Calculated properties

[r²SCAN] PbBiPO6 (P312): C13 = 62.21 GPa, C33 = 120.4 GPa, C44 = 40.02 GPa, ν (Hill average) = 0.330, longitudinal acoustic velocity (polycrystalline average) = 4.823 km/s, aggregate shear-wave velocity VS = 2.429 km/s
[r²SCAN] Pt4FeNi3 (P4/mmm, tetragonal): C13 = 182.6 GPa, C33 = 304.1 GPa, C44 = 124.8 GPa, max. atomic spin moment ms = 3.304 μB, ν (Hill average) = 0.315, longitudinal acoustic velocity (polycrystalline average) = 4.774 km/s
[r²SCAN] Sc2SbS (R-3m, rhombohedral): C13 = 60.92 GPa, C33 = 143.5 GPa, C44 = 69.91 GPa, ν (Hill average) = 0.238, longitudinal acoustic velocity (polycrystalline average) = 5.702 km/s, aggregate shear-wave velocity VS = 3.345 km/s
[PBEsol] Co7Ga (I4/mmm): C13 = 196.6 GPa, C33 = 299.3 GPa, C44 = 129.3 GPa, max. atomic spin moment ms = 1.560 μB, ν (Hill average) = 0.325, longitudinal acoustic velocity (polycrystalline average) = 6.135 km/s
[HSE12s] GaNb2C (R-3m, rhombohedral): C13 = 113.9 GPa, C33 = 282.1 GPa, C44 = 51.55 GPa, ν (Hill average) = 0.306, longitudinal acoustic velocity (polycrystalline average) = 6.088 km/s, aggregate shear-wave velocity VS = 3.219 km/s
[PBEsol] Zn4BeTe5 (I-4, tetragonal): C13 = 40.59 GPa, C33 = 76.52 GPa, C44 = 35.09 GPa, ν (Hill average) = 0.282, longitudinal acoustic velocity (polycrystalline average) = 3.938 km/s, aggregate shear-wave velocity VS = 2.170 km/s
[HSE06] Sr2AsI (R-3m, rhombohedral): C13 = 15.59 GPa, C33 = 41.94 GPa, C44 = 15.23 GPa, ν (Hill average) = 0.243, longitudinal acoustic velocity (polycrystalline average) = 3.429 km/s, aggregate shear-wave velocity VS = 1.999 km/s
[PBEsol] AlFe2Si (P4/mmm, tetragonal): C13 = 150.7 GPa, C33 = 364.1 GPa, C44 = 158.6 GPa, ν (Hill average) = 0.249, longitudinal acoustic velocity (polycrystalline average) = 7.967 km/s, aggregate shear-wave velocity VS = 4.605 km/s